DFT results

Q: What does r2SCAN+rVV10 give for the reaction Zn(C2H5)2(g) + NH2* → NH(ZnC2H5)* + C2H6(g) (exchange with a surface group; the two bonds swap partners) at a surface Ga atom on (0001) surface of GaN, hydrogen-terminated away from the reaction site (θ_H = 0.75 ML, neighbouring Ga site occupied by H, cell area 1.05 nm²) (remark: the saddle covers only a later part of the step; the surface rearranged as it relaxed)?
A: The Bader charge of the reacting N atom at the transition state is -1.40 e, the Bader charge of the reacting H atom at the transition state is 0.32 e, the Bader charge of the reacting Zn atom at the transition state is 0.91 e and the Bader charge of the reacting C atom at the transition state is -0.41 e.